Computed values

1. hexagonal gallium monosulfide, -2.25% (0001) biaxial strain: r2SCAN+rVV10 calculated energy band gap 1.92 eV [expt.: unstrained GaS (P63/mmc): band gap = 2.4 eV (approximate)]